Calculated properties

Compound	Space group	System	Functional	Remark	Result
zinc blende SiGe	F$\bar{4}$3m, No. 216	germanium–silicon divacancy (V$_{Ge}$–V$_{Si}$), ordered alloy, ground-state structure in each charge state	DFT (r2SCAN)	the spin is unsure; not checked against measurements	lowest diagonal component of the elastic dipole tensor in its principal axes, for charge state -2 and a Fermi level at the valence band edge (positive if it swells the crystal) -16.3 eV; elastic dipole P$_{mid}$ (intermediate eigenvalue, positive for outward expansion of the crystal), charge -2, E$_{F}$ = VBM -16.3 eV; maximum principal elastic dipole, charge -2, E$_{F}$ − E$_{VBM}$ = 0 (positive for expansion) -10.0 eV
periclase (magnesium oxide)	-	interstitial F atom (F$_{i}$), minimum-energy geometry along the jump path	DFT (r2SCAN)	not checked against measurements	lowest diagonal component of the elastic dipole tensor in its principal axes, for charge state +1 and a Fermi level at the valence band edge (positive if it swells the crystal) 11.4 eV; elastic dipole P$_{mid}$ (intermediate eigenvalue, positive for outward expansion of the crystal), charge +1, E$_{F}$ = VBM 14.5 eV; maximum principal elastic dipole, charge +1, E$_{F}$ − E$_{VBM}$ = 0 (positive for expansion) 21.9 eV